Calculated properties

[DFT (r2SCAN)] Hf₁₅CaO₃₁ [No. 1]: volume = 12 Å³/atom
[DFT (r2SCAN)] Pt3Ge [R-3]: bulk modulus = 208 GPa
[an optimally tuned hybrid (PBE-based, with a spin-orbit correction)] AgNa₂Sb [No. 63]: theoretical excess of the least direct gap over the band gap, by the optimally tuned hybrid = 0.06 eV
[r2SCAN+rVV10] MgLi₂F₄ [No. 227]: magnetic moment = 0.0 μB/atom